DFT results

HSEsol predicts that a neutral Sn-on-Bi antisite in a sheet of SnBiSbTe4 (28-atom cell) (remark: doubtful) has a net spin moment of the cell of 0.498 μB and a largest spin moment on one atom of 0.054 μB.

PBE+D3(BJ) gives I substituting for Se in Hf2ZrS5Se [P3m1] (1 in 4) (remark: doubtful) a net spin moment of the cell of 0.249 μB and a largest spin moment on one atom of 0.031 μB.

r²SCAN predicts that a V_Cu^0 center in CaCuF4 [I4/mcm] (periodic cell with 24 atoms) (remark: doubtful: the moment doesn't fit the electron count, so bands are partly filled on this k-mesh) has a net spin moment of the cell of 1.975 μB and a largest spin moment on one atom of 0.923 μB.

PBE gives a neutral H vacancy in Ca2AsH [P4/mmm] (32-atom cell) a net spin moment of the cell of 1 μB and a largest spin moment on one atom of 0.028 μB.

LDA gives Ni substituting for Ag in AgCd2CCl [Pm] (1 in 6) a net spin moment of the cell of 0.999 μB and a largest spin moment on one atom of 0.638 μB.

PBEsol predicts that a V_Ti^0 center in Li5P3Ti [P-1] (periodic cell with 36 atoms) has a net spin moment of the cell of 1.999 μB and a largest spin moment on one atom of 0.263 μB.

revPBE+D3(BJ) gives a neutral H interstitial in MgO [Fm-3m] (32-atom cell) a net spin moment of the cell of 1 μB and a largest spin moment on one atom of 0.682 μB.

PBE+D3(BJ) gives a C_N center (site 1 of 2) in beta-silicon nitride (dopant: C, 6.25%) a net spin moment of the cell of 1 μB and a largest spin moment on one atom of 0.785 μB.

PBEsol gives an Al_Zn center (site 3 of 3) in O6SZn3 [R3] (1/12 substitution) a net spin moment of the cell of 0.999 μB and a largest spin moment on one atom of 0.181 μB.

r²SCAN gives a Mn_Ni center in B2 GaNi (1/16 substitution) (remark: doubtful) a net spin moment of the cell of 2.295 μB.

PBEsol predicts that a S_F center in cubic strontium fluoride [Fm-3m] (1/16 substitution) has a net spin moment of the cell of 1 μB and a largest spin moment on one atom of 0.420 μB.

PBE gives a V_N^0 center (next to 2 Si) in Hf3N8Si3 [R3] (periodic cell with 28 atoms) a net spin moment of the cell of 0.999 μB and a largest spin moment on one atom of 0.098 μB.

PBE predicts that a V_Co^0 center in CoF4Fe [Cmmm] (periodic cell with 24 atoms) (remark: doubtful: the moment doesn't fit the electron count, so bands are partly filled on this k-mesh) has a net spin moment of the cell of 8.876 μB and a largest spin moment on one atom of 3.876 μB.

PBEsol gives N substituting for O in MgZnO2 [R-3m] (1 in 14) a net spin moment of the cell of 1 μB and a largest spin moment on one atom of 0.370 μB.

PBEsol predicts that a V_Zn^0 center (site 3 of 6) in SSe5Zn6 [P3m1] (periodic cell with 48 atoms) (remark: doubtful) has a net spin moment of the cell of 0.161 μB and a largest spin moment on one atom of 0.021 μB.

LAK predicts that a Sn_Sb center in a sheet of BiSbSeTe2 (1/4 substitution) (remark: doubtful) has a net spin moment of the cell of 0.998 μB.